At the DFT (r2SCAN) level, hafnium zirconium titanium nitride (Hf₃Zr₄TiN₈) (space group #166) shows a magnitude of e²qQ/h at the Ti site of 0.513 MHz and a maximum titanium nuclear quadrupole resonance (NQR) frequency of 0.110 MHz.
According to r2SCAN + spin-orbit coupling, Ba₂Ge₅N₈ (space group #31) has a SOC-induced valence-band spin splitting of 0.00 meV and a SOC-induced conduction-band spin splitting of 0.00 meV.
According to DFT (r2SCAN), palladium platinum germanide (PdPt₆Ge) (space group #69) has a theoretical fundamental gap including spin–orbit effects of 0.00 eV.
According to hybrid DFT (HSE06), thallium manganese chloride (Tl₅MnCl₈) (space group #65) has a theoretical bandgap of 0.92 eV.